Computed values

We ran transition-state theory on optB88-vdW//r2SCAN+rVV10 on triethylaluminium adsorbed on a full inhibitor layer of aniline (bound by aniline → C6H6N* + ½ H2; 1.9 per nm²), less one molecule per cell, on clean Ru(0001) (1.57 nm² cell) (remark: not checked against measurements; with estimated vibrations) and found that its k_B T² d ln k_des/dT for molecular desorption at 250 °C is 2.22 eV, its log10 of the molecular desorption rate constant in s⁻¹ at 150 °C is -6.5, its log10 of the molecular desorption rate constant in s⁻¹ at 250 °C is -1.5 and its log10 of the molecular desorption rate constant in s⁻¹ at 350 °C is 1.9.
When bis(ethylcyclopentadienyl)ruthenium adsorbed on a full inhibitor layer of benzotriazole (bound by benzotriazole + OH* → C6H4N3* + H2O; 2.1 per nm²), less one molecule per cell, on amorphous SiO2 film surface with an areal OH density of 4.1/nm² (1.45 nm² cell) is calculated with transition-state theory on ωB97M-V//r2SCAN+rVV10 (remark: not checked against measurements; a better pose may have been missed; one patch of a glass that a learned potential made; the reference layer relaxed to a lower form; the slab has a lower form; with estimated vibrations), the k_B T² d ln k_des/dT for molecular desorption at 250 °C is 0.89 eV, the log10 of the molecular desorption rate constant in s⁻¹ at 150 °C is 7.6, the log10 of the molecular desorption rate constant in s⁻¹ at 250 °C is 9.6 and the log10 of the molecular desorption rate constant in s⁻¹ at 350 °C is 11.0.
When trimethoxy(phenyl)silane adsorbed on amorphous HfO2 film surface with an areal OH density of 6.7/nm² (1.19 nm² cell) is calculated with transition-state theory on ωB97M-V//r2SCAN+rVV10 (remark: not checked against measurements; includes a surface proton's move; one patch of a glass that a learned potential made), the k_B T² d ln k_des/dT for molecular desorption at 250 °C is 1.61 eV, the log10 of the molecular desorption rate constant in s⁻¹ at 150 °C is 2.5, the log10 of the molecular desorption rate constant in s⁻¹ at 250 °C is 6.2, the log10 of the molecular desorption rate constant in s⁻¹ at 350 °C is 8.7 and the log10 of the molecular desorption rate constant in s⁻¹ at 450 °C is 10.5.
When MoCl5 adsorbed on a full inhibitor layer of aniline (bound by aniline → C6H6N* + ½ H2; 2.0 per nm²), less one molecule per cell, on clean W(110) (1.48 nm² cell) is calculated with transition-state theory on r2SCAN+rVV10 (remark: not checked against measurements; with estimated vibrations), the k_B T² d ln k_des/dT for molecular desorption at 400 °C is 7.13 eV, the log10 of the pre-exponential for desorption of the adsorbed molecule without reaction, in s⁻¹, at 400 °C is 18.7, the log10 of the molecular desorption rate constant in s⁻¹ at 250 °C is -50.0, the log10 of the molecular desorption rate constant in s⁻¹ at 400 °C is -34.7 and the log10 of the molecular desorption rate constant in s⁻¹ at 550 °C is -25.0.
When tetrakis(tert-butoxo)hafnium adsorbed on amorphous Al2O3 film surface with an areal OH density of 7.2/nm² (2.22 nm² cell) is calculated with transition-state theory on r2SCAN+rVV10 (remark: not checked against measurements; includes a surface proton's move; one patch of a glass that a learned potential made; the slab has a lower form), the k_B T² d ln k_des/dT for molecular desorption at 250 °C is 2.13 eV, the log10 of the pre-exponential for desorption of the adsorbed molecule without reaction, in s⁻¹, at 250 °C is 24.9, the log10 of the molecular desorption rate constant in s⁻¹ at 150 °C is -0.4, the log10 of the molecular desorption rate constant in s⁻¹ at 250 °C is 4.4, the log10 of the molecular desorption rate constant in s⁻¹ at 350 °C is 7.7 and the log10 of the molecular desorption rate constant in s⁻¹ at 450 °C is 10.1.
When tricarbonyl(trimethylenemethane)ruthenium adsorbed on a full inhibitor layer of trichloro(propyl)silane (bound by Si(nPr)Cl3 + H* → SiC3H7Cl2* + HCl; 2.6 per nm²) on non-crystalline Si3N4 with 4.3 surface NH2 and 4.3 surface NH per square nanometer (1.16 nm² cell) is calculated with transition-state theory on r2SCAN+rVV10 (remark: not checked against measurements; one patch of a glass that a learned potential made; the slab has a lower form; with estimated vibrations), the k_B T² d ln k_des/dT for molecular desorption at 250 °C is 0.51 eV, the log10 of the pre-exponential for desorption of the adsorbed molecule without reaction, in s⁻¹, at 250 °C is 17.6, the log10 of the molecular desorption rate constant in s⁻¹ at 150 °C is 11.5 and the log10 of the molecular desorption rate constant in s⁻¹ at 250 °C is 12.7.
When Mo(CO)6 adsorbed on a full inhibitor layer of trimethoxy(phenyl)silane (bound by SiPh(OMe)3 → SiC9H13O3* + ½ H2; 1.3 per nm²), less one molecule per cell, on clean Mo(110) (1.54 nm² cell) is calculated with transition-state theory on r2SCAN+rVV10 (remark: not checked against measurements; the adsorbed molecule has taken so much charge that it has all but reacted; with estimated vibrations), the k_B T² d ln k_des/dT for molecular desorption at 250 °C is 5.42 eV, the log10 of the pre-exponential for desorption of the adsorbed molecule without reaction, in s⁻¹, at 250 °C is 20.5, the log10 of the molecular desorption rate constant in s⁻¹ at 150 °C is -44.1, the log10 of the molecular desorption rate constant in s⁻¹ at 250 °C is -31.7 and the log10 of the molecular desorption rate constant in s⁻¹ at 350 °C is -23.3.
We ran transition-state theory on r2SCAN+rVV10 on Mo(CO)6 adsorbed on amorphous TiO2 film surface with an areal OH density of 4.1/nm² (1.46 nm² cell) (remark: not checked against measurements; one patch of a glass that a learned potential made) and found that its k_B T² d ln k_des/dT for molecular desorption at 250 °C is 0.60 eV, its log10 of the pre-exponential for desorption of the adsorbed molecule without reaction, in s⁻¹, at 250 °C is 16.9, its log10 of the molecular desorption rate constant in s⁻¹ at 150 °C is 9.7, its log10 of the molecular desorption rate constant in s⁻¹ at 250 °C is 11.1, its log10 of the molecular desorption rate constant in s⁻¹ at 350 °C is 12.0 and its log10 of the molecular desorption rate constant in s⁻¹ at 450 °C is 12.6.
We ran transition-state theory on optB88-vdW//r2SCAN+rVV10 on (diethylamino)trimethylsilane adsorbed on bare TiN(100) (1.16 nm² cell) (remark: not checked against measurements) and found that its k_B T² d ln k_des/dT for molecular desorption at 250 °C is 0.90 eV, its log10 of the molecular desorption rate constant in s⁻¹ at 150 °C is 8.6, its log10 of the molecular desorption rate constant in s⁻¹ at 250 °C is 10.7, its log10 of the molecular desorption rate constant in s⁻¹ at 350 °C is 12.1 and its log10 of the molecular desorption rate constant in s⁻¹ at 450 °C is 13.0.
We ran transition-state theory on r2SCAN+rVV10 on FC6H4NH2 adsorbed on clean Cu(111) (0.88 nm² cell) and found that its k_B T² d ln k_des/dT for molecular desorption at 250 °C is 1.07 eV, its log10 of the pre-exponential for desorption of the adsorbed molecule without reaction, in s⁻¹, at 250 °C is 17.4, its log10 of the molecular desorption rate constant in s⁻¹ at 150 °C is 4.6, its log10 of the molecular desorption rate constant in s⁻¹ at 250 °C is 7.1, its log10 of the molecular desorption rate constant in s⁻¹ at 350 °C is 8.7 and its log10 of the molecular desorption rate constant in s⁻¹ at 450 °C is 9.9.